{"formula": "the reaction Al(CH3)Cl* → Al(CH3)* + Cl* on Mo(111)", "xc": "rev-vdW-DF2", "remark": "this method puts whole depositions too far uphill", "reaction energy for separately adsorbed reactants and products [eV]": -0.20}
{"formula": "the C11b MoSi2(110) / CsCl-type RhAl(110) junction", "case": "listed from the bottom up, matched at 8:11 surface cells, strained by up to 2.2%, each crystal's close-packed rows turned from the last one's by 13°", "xc": "r²SCAN", "remark": "an idealized interface", "net charge per unit area of the bottom MoSi2 from Bader analysis [e/nm²]": -0.8, "net Bader charge per area σ_Bader of the upper RhAl [e/nm²]": 0.8}
{"formula": "surface dissociation step CH3F* + * → CH3* + F* on Al/Co-terminated CoAl(110)", "xc": "harmonic transition-state theory on optB88-vdW//rev-vdW-DF2", "remark": "the same calculation in rev-vdW-DF2 missed its lab check on barriers", "log10 of the forward rate constant in s⁻¹ at 200 °C": 5.9, "log10 of the forward rate constant in s⁻¹ at 300 °C": 7.2, "log10 of the forward rate constant in s⁻¹ at 400 °C": 8.2, "log10 of the reverse rate constant in s⁻¹ at 300 °C, per site at unit coverages": -5.3, "base-10 logarithm of the reactive sticking coefficient at 300 °C": -4.9}
{"formula": "Σ51 [1-10](551) symmetrical tilt grain boundary in face-centered cubic iridium", "xc": "r²SCAN", "radius of the largest interstitial hole, to the nearest nucleus [Å]": 2.08}
{"formula": "C", "sg": "Fd-3m", "case": "substitutional silver dopant (Ag_{C}), in its lowest form at each charge", "xc": "HSE", "remark": "the spin is unsure", "CTL (0/-1) referenced to the valence band edge, cell volume changed hydrostatically by -1.5% [eV]": 3.392, "CTL (0/-1) referenced to the valence band edge, cell volume changed hydrostatically by +1.5% [eV]": 3.348, "Ev-referenced 0/-1 charge-state transition energy at -2% biaxial strain in the (001) plane, most favourable orientation [eV]": 3.082, "Ev-referenced 0/-1 charge-state transition energy at +2% biaxial strain in the (001) plane, most favourable orientation [eV]": 2.943, "ε(0/-1) − E_VBM for the lowest-energy orientation under [110] uniaxial stress at -1% strain [eV]": 3.283}
{"formula": "pristine (-111) facet of m-HfO2", "case": "C atom (bonded to 3 H and C; one of 2 alike) of intact adsorbed iPrOH, coverage 0.76 per nm²", "xc": "r²SCAN on r²SCAN+rVV10 geometries", "Bader charge on C in the ground state [e]": -0.01, "Bader atomic charge q(C) in the core-hole final state, hole charge counted [e]": -1.10, "ΔN_Bader of the adsorbate (core-hole state minus ground state, overestimates charge transfer)": 0.10, "spread of the C 1s initial-state shifts across like atoms (highest minus lowest) [eV]": 0.13}
{"formula": "TiAl3", "sg": "I4/mmm", "case": "fluorine trapped by the titanium vacancy, F next to 3 Al, including the vacancy's formation, F taken from HF with release of H2, removed Ti referred to the pure element", "xc": "r²SCAN+rVV10 on rescaled r²SCAN geometries", "remark": "not checked against measurements", "E_sol (no ZPE) [eV]": 2.47, "E_sol incl. r2SCAN ZPE [eV]": 2.40}
{"formula": "reaction AlH(iPr-amd)* → Al(iPr-amd)* + H* on Al/Ni-terminated NiAl(110)", "case": "iPr-amd: N,N'-diisopropylacetamidinate", "xc": "optB88-vdW//rev-vdW-DF2", "remark": "the same calculation in rev-vdW-DF2 missed its lab check", "activation energy from the adsorbed reactant [eV]": 0.12}
{"formula": "amorphous 2:1:2 indium-gallium-zinc oxide", "case": "Zn atom (bonded to 5 O; 2.58 Å from the defect) at an O vacancy holding two H (charge +2; as one H on metal and a hydroxyl; the missing O was bonded to 3 In and 1 Ga; nearest metals Ga at 1.8 Å, In at 2.3 Å, In at 2.5 Å, In at 2.5 Å and Ga at 3.6 Å)", "xc": "r²SCAN", "remark": "such values missed their lab check; a learned potential made the glass; the sign means little, as η is near 1", "⁶⁷Zn quadrupolar coupling constant C_Q [MHz]": -15.8, "quadrupolar asymmetry": 1}
{"formula": "ZrB2(0001)/w-GaN(0001)/ZrB2(0001) junction in short circuit with Zr termination of both electrodes", "case": "8 cation planes thick, AlB2-type ZrB2 strained to fit the film, abrupt single-domain model", "xc": "LDA on r²SCAN+rVV10 geometries", "remark": "the same calculation in HSE06 missed its lab check; carriers spilled into the film in r2SCAN+rVV10, so barriers and fields reflect a pinned band edge, not the interface; in GaN, electron barriers came out too high and hole barriers too low", "φBn at the interface where P points from the electrode into the film [eV]": -0.99, "electron SBH at the interface on the head side of the polarization vector [eV]": 0.41, "hole Schottky barrier height with polarization pointing away from the interface [eV]": 2.92, "EF − EV at the interface that the polarisation points towards [eV]": 1.52}
{"formula": "α-quartz SiO2(10-10) with 7.6 vicinal silanols per nm²", "case": "recoil ejection of OH from the surface, kick along the outward normal to the group OH as a whole, which has 1 O-Si bond to the surface and whose O lies 0.01 Å below the highest atom, 1.31 nm² cell at 0 K", "xc": "r²SCAN", "remark": "not checked against measurements", "energy to remove a neutral OH fragment to infinity without any relaxation [eV]": 6.39}
{"formula": "the reaction CHNC(CH3)NC* → CNC(CH3)NC* + H* on Co/Si-terminated CoSi(100)", "xc": "r²SCAN+rVV10//rev-vdW-DF2", "remark": "not checked against measurements; the slab's lower magnetic state isn't used", "reaction energy for separately adsorbed reactants and products [eV]": 0.41}
{"formula": "cluster of 4 Sn atoms on Co(0001)", "case": "unreacted with the surface", "xc": "RPBE", "remark": "the same calculation in r2SCAN+rVV10 missed its lab check", "energy of the heaped or upright form less the flat-lying form [eV]": 0.97}
{"formula": "ZnSe", "sg": "F-43m", "case": "coherent twin boundary with (111) as the twin plane, a rotation twin, under 3% tensile strain along the plane's normal, counting the work against that constant stress", "xc": "LDA on r²SCAN geometries", "remark": "not checked against measurements", "planar fault energy [mJ/m²]": 7.7}
{"formula": "AlHCl on Ru(0001)", "xc": "optB88-vdW//rev-vdW-DF2", "remark": "the same calculation in rev-vdW-DF2 missed its lab check", "energy of formation from Al(s) and HCl(g) [eV]": -3.30}
{"formula": "aqueous cleavage of the Si-O bond of Si(OH)3-OSO2OH (a cluster model of SiO2 in sulfuric acid) by H3PO4", "case": "3 further explicit waters, etchant at 1 mol/L, associative path", "xc": "ωB97M-V/C-PCM//B3LYP-D4", "remark": "this method missed its lab check", "Gibbs free energy of the reactant complex relative to the separated reactants at 25 °C [kJ mol⁻¹]": -18.4, "ΔG of TS1 for Si-O bond formation at 25 °C with respect to the separate reactants [kJ mol⁻¹]": 12.6, "free energy ΔG of the reaction intermediate referenced to infinitely separated reactants (adduct, 25 °C) [kJ mol⁻¹]": 18.5, "Gibbs free energy change from the separated reactants to the product complex at 25 °C [kJ mol⁻¹]": -24.9}
{"formula": "CF3⁻ formation via Si atom loss upon electron attachment to gas-phase Si(CF3)", "xc": "r²SCAN-D4//ωB97X-D3(BJ)", "remark": "not checked against measurements", "thermodynamic energy threshold E_thr at 0 K [eV]": 1.15}
{"formula": "clean Si(001)-(2×1) modelled with a four-dimer supercell", "case": "neutral Ga atom on Si's site, 1.18 nm² cell", "xc": "RPBE//r²SCAN+rVV10", "remark": "r2SCAN+rVV10 missed its lab check; may include the trapping of the dopant's carrier", "ΔE(9→top), negative when favorable [eV]": -0.91, "second-layer (first subsurface layer) segregation energy, referenced to the ninth layer, negative if favourable [eV]": -0.29, "segregation energy from the ninth to the third atomic layer (between the dimer rows), negative if favourable [eV]": -0.16, "E_seg(9→3), site below a dimer row, negative = favourable [eV]": -0.33, "segregation energy from the ninth to the fourth atomic layer (between the dimer rows), negative if favourable [eV]": 0.03, "layer-9-to-layer-4 segregation energy, beneath-dimer-row position, negative values favour segregation [eV]": -0.08}
{"formula": "β-Ga2O3", "case": "interstitial nitrogen atom (N_{i}), net spin 2 μB at charge +1 and 1 μB at charge 0, in a metastable form at charge +1", "xc": "HISS", "remark": "the host also self-traps holes; such values missed their lab check", "classical (Franck-Condon) emission energy for radiative hole capture at charge 0 [eV]": 1.19, "Franck-Condon photoionization energy for hole release from charge +1 [eV]": 4.36}
{"formula": "one Bi atom on free-standing monolayer h-BN with a 21.8° tilt boundary of pentagons and heptagons, with B-B bonds", "case": "where it lands from below", "xc": "r²SCAN+rVV10", "remark": "this method missed its lab check", "z − z_mid, with z_mid the mid-plane of the sheet [Å]": -3.09}
{"formula": "low-density amorphous InGaZnO4 (5.24 g/cm³)", "case": "Ga atom (bonded to 5 O at 1.86 to 2.09 Å), defect-free, quenched sample 3", "xc": "LAK on r²SCAN geometries", "remark": "such values missed their lab check; a learned potential made the glass", "⁷¹Ga quadrupolar coupling constant C_Q [MHz]": -10.3}
{"formula": "gas-phase dissociation SiMeI⁻ → SiMe⁻ + I", "xc": "ωB97M-V//ωB97X-D3(BJ)", "remark": "not checked against measurements", "reaction energy for dissociation at 0 K [eV]": 3.46}
{"formula": "amorphous In-Ga mixed oxide with a molar In-to-Ga ratio of 2:1", "case": "O atom (bonded to 4 In at 2.13 to 2.28 Å), defect-free, quenched sample 1", "xc": "HSE06 on r²SCAN geometries", "remark": "such values missed their lab check; a learned potential made the glass", "¹⁷O NMR quadrupolar coupling parameter C_Q [MHz]": -3.00}
{"formula": "clean α-Al2O3(0001)", "case": "surface Al atom (bonded to 6 O; 0.7 Å below the adsorbate-free surface's top heavy atom) beside reacted GeCl4 (split into Cl3Ge (on Al and O) and Cl (on Al)), coverage 0.73 per nm²", "xc": "HSE06 ΔSCF on r²SCAN+rVV10 geometries", "remark": "its lab check passed, but had no case like this; its calibration, in a metal, may not carry over; other products may be lower", "EB(Al 2p3/2) (adsorbate-free surface E_vac = 0, calibrated to one experimental line) [eV]": 78.66}